First-principles data

Q: What does r²SCAN give for the Hf4 N4 Ti1 (001) surface [I4/m]?
A: The E_vac − E_F is 2.82 eV.

Q: What does r²SCAN+rVV10 give for the (101) surface of LiNdBi [Pnma]?
A: The E_vac − E_F is 3.31 eV.

Q: What does r²SCAN give for the (11-2) surface of PtIn [C2/m]?
A: The E_vac − E_F is 4.34 eV.

Q: What does r²SCAN give for the Pt2 Sc1 Si1 (130) surface [Cmcm]?
A: The E_vac − E_F is 4.37 eV.